{"formula": "TiTaNiPd", "sg": "P4mm", "xc": "DFT-r2SCAN", "bare intraband plasma frequency ħω_p [eV]": 4.36, "minimum Drude plasma frequency over polarization directions [eV]": 3.46, "first (lowest) plasmon energy [eV]": 12.71, "plasmonic quality factor −ε1/ε2 at 633 nm": 0.01, "absorptance averaged over the solar spectrum in the opaque limit [%]": 41, "T_lum (film thickness 10 nm) [%]": 17}
{"formula": "Sc4PNS2", "sg": "P2/m", "xc": "DFT-r2SCAN", "bare intraband plasma frequency ħω_p [eV]": 3.80, "minimum Drude plasma frequency over polarization directions [eV]": 3.42, "first (lowest) plasmon energy [eV]": 11.60, "absorptance averaged over the solar spectrum in the opaque limit [%]": 59, "T_lum (film thickness 10 nm) [%]": 64, "width of the hyperbolic frequency range [eV]": 0.00}
{"formula": "Y₂Pd₃GaSi₄", "sg": "P4̄m2", "xc": "DFT-r2SCAN", "bare intraband plasma frequency ħω_p [eV]": 4.57, "minimum Drude plasma frequency over polarization directions [eV]": 3.39, "first (lowest) plasmon energy [eV]": 16.50, "absorptance averaged over the solar spectrum in the opaque limit [%]": 46, "T_lum (film thickness 10 nm) [%]": 26, "width of the hyperbolic frequency range [eV]": 0.00}
{"formula": "SmFe₂Ge₂", "sg": "I4/mmm", "xc": "DFT-r2SCAN", "bare intraband plasma frequency ħω_p [eV]": 3.90, "minimum Drude plasma frequency over polarization directions [eV]": 3.70, "first (lowest) plasmon energy [eV]": 16.19, "plasmonic quality factor −ε1/ε2 at 633 nm": 0.02, "absorptance averaged over the solar spectrum in the opaque limit [%]": 48, "T_lum (film thickness 10 nm) [%]": 33}
{"formula": "La₄As₂TeSe", "sg": "P2/m", "xc": "r2SCAN+rVV10", "bare intraband plasma frequency ħω_p [eV]": 3.71, "minimum Drude plasma frequency over polarization directions [eV]": 3.50, "first (lowest) plasmon energy [eV]": 1.41, "width Δ(ħω) of the transparency band above the plasmon [eV]": 0.44, "absorptance averaged over the solar spectrum in the opaque limit [%]": 61, "T_lum (film thickness 10 nm) [%]": 63}
{"formula": "CaYIn2", "sg": "P4/mmm", "xc": "DFT-r2SCAN", "bare intraband plasma frequency ħω_p [eV]": 4.65, "minimum Drude plasma frequency over polarization directions [eV]": 4.45, "first (lowest) plasmon energy [eV]": 11.92, "plasmonic quality factor −ε1/ε2 at 633 nm": 0.05, "absorptance averaged over the solar spectrum in the opaque limit [%]": 40, "T_lum (film thickness 10 nm) [%]": 18}
{"formula": "Mg₃RhPt₂In₃", "sg": "P6̄2m", "xc": "DFT-r2SCAN", "bare intraband plasma frequency ħω_p [eV]": 4.81, "minimum Drude plasma frequency over polarization directions [eV]": 4.10, "first (lowest) plasmon energy [eV]": 12.82, "plasmonic quality factor −ε1/ε2 at 633 nm": 0.90, "absorptance averaged over the solar spectrum in the opaque limit [%]": 31, "T_lum (film thickness 10 nm) [%]": 30}
{"formula": "ordered Ba₀.₇₅Ca₀.₂₅Au", "sg": "P4/mmm", "xc": "DFT-r2SCAN", "bare intraband plasma frequency ħω_p [eV]": 4.41, "minimum Drude plasma frequency over polarization directions [eV]": 4.27, "first (lowest) plasmon energy [eV]": 9.35, "plasmonic quality factor −ε1/ε2 at 633 nm": 0.50, "absorptance averaged over the solar spectrum in the opaque limit [%]": 43, "T_lum (film thickness 10 nm) [%]": 60}
{"formula": "Nd3Zn11", "sg": "Immm", "xc": "DFT-r2SCAN", "bare intraband plasma frequency ħω_p [eV]": 3.50, "minimum Drude plasma frequency over polarization directions [eV]": 2.81, "first (lowest) plasmon energy [eV]": 13.03, "plasmonic quality factor −ε1/ε2 at 633 nm": 0.29, "absorptance averaged over the solar spectrum in the opaque limit [%]": 37, "T_lum (film thickness 10 nm) [%]": 21}
{"formula": "HfCu₂Ga₂", "sg": "I4/mmm", "xc": "DFT-r2SCAN", "bare intraband plasma frequency ħω_p [eV]": 5.89, "minimum Drude plasma frequency over polarization directions [eV]": 5.49, "first (lowest) plasmon energy [eV]": 15.21, "absorptance averaged over the solar spectrum in the opaque limit [%]": 41, "T_lum (film thickness 10 nm) [%]": 32, "width of the hyperbolic frequency range [eV]": 0.00}
{"formula": "SrPdSn", "sg": "P2₁/c", "xc": "DFT-r2SCAN", "bare intraband plasma frequency ħω_p [eV]": 2.52, "minimum Drude plasma frequency over polarization directions [eV]": 1.79, "first (lowest) plasmon energy [eV]": 11.66, "plasmonic quality factor −ε1/ε2 at 633 nm": 0.27, "absorptance averaged over the solar spectrum in the opaque limit [%]": 46, "T_lum (film thickness 10 nm) [%]": 34}
{"formula": "La₂PtAu₃Sn₄", "sg": "P4̄m2", "xc": "DFT-r2SCAN", "bare intraband plasma frequency ħω_p [eV]": 4.52, "minimum Drude plasma frequency over polarization directions [eV]": 3.40, "first (lowest) plasmon energy [eV]": 11.85, "plasmonic quality factor −ε1/ε2 at 633 nm": 0.14, "absorptance averaged over the solar spectrum in the opaque limit [%]": 41, "T_lum (film thickness 10 nm) [%]": 26}
{"formula": "YAg₆O₈Cl", "sg": "Fm3̄m", "xc": "DFT-r2SCAN", "bare intraband plasma frequency ħω_p [eV]": 2.25, "first (lowest) plasmon energy [eV]": 3.73, "width Δ(ħω) of the transparency band above the plasmon [eV]": 0.00, "absorptance averaged over the solar spectrum in the opaque limit [%]": 70, "T_lum (film thickness 10 nm) [%]": 56, "mean imaginary dielectric constant ε₂ due to interband transitions at wavelengths of 800 to 2500 nm": 4.1}
{"formula": "Zr₃Zn", "sg": "Pm3̄n", "xc": "DFT-r2SCAN", "bare intraband plasma frequency ħω_p [eV]": 3.66, "first (lowest) plasmon energy [eV]": 16.17, "plasmonic quality factor −ε1/ε2 at 633 nm": 0.46, "absorptance averaged over the solar spectrum in the opaque limit [%]": 32, "T_lum (film thickness 10 nm) [%]": 20, "mean imaginary dielectric constant ε₂ due to interband transitions at wavelengths of 800 to 2500 nm": 66}
{"formula": "Ta2BAs", "sg": "P63/mmc", "xc": "DFT-r2SCAN", "bare intraband plasma frequency ħω_p [eV]": 2.94, "minimum Drude plasma frequency over polarization directions [eV]": 2.80, "first (lowest) plasmon energy [eV]": 21.56, "absorptance averaged over the solar spectrum in the opaque limit [%]": 48, "T_lum (film thickness 10 nm) [%]": 28, "width of the hyperbolic frequency range [eV]": 0.00}
{"formula": "Hf2RhGe2", "sg": "C2/m", "xc": "DFT-r2SCAN", "bare intraband plasma frequency ħω_p [eV]": 3.09, "minimum Drude plasma frequency over polarization directions [eV]": 2.66, "first (lowest) plasmon energy [eV]": 19.16, "absorptance averaged over the solar spectrum in the opaque limit [%]": 48, "T_lum (film thickness 10 nm) [%]": 22, "width of the hyperbolic frequency range [eV]": 0.00}